First-principles data

PBEsol predicts that Ta at the Σ13 (431) symmetric tilt grain boundary about [-111] in bcc Mo (1 solute atom per 1.01 nm²) (remark: the same calculation in r2SCAN missed its lab check) has an E_seg at the most favorable segregation site, relative to a substitutional site in bulk Mo (negative if bound) of -0.21 eV.